a-InGaZnO4 cooled at a rate of 270 × 10¹² K/s, Ga atom (bonded to 4 O and 1 H; to 4 O without the defect; 1.71 Å from the defect) at an O vacancy holding two H (charge +2; as one H on metal and a hydroxyl; the missing O was bonded to 1 In, 1 Ga and 2 Zn; nearest metals Ga at 1.8 Å, Zn at 2.1 Å, In at 2.3 Å, Zn at 2.5 Å and Zn at 3.3 Å) by HSE06 on r²SCAN geometries (remark: such values missed their lab check; a learned potential made the glass) → NQCC C_Q for Ga-71 15.4 MHz